Computed values

According to HSE, a (11-20)-oriented CdInAsS surface [R3m, No. 160] (12.7 Å thick) has a mean distance to the nearest neighbour of 2.543 Å, a distance between the film's outermost nuclei of 11.40 Å and a shortest distance between two atoms of 2.463 Å.

According to GGA-PBEsol, a (100)-oriented Sr2Mn3As2O2 surface [I4/mmm, No. 139] (7.8 Å thick) has a mean distance to the nearest neighbour of 2.243 Å, a distance between the film's outermost nuclei of 6.541 Å and a shortest distance between two atoms of 1.932 Å.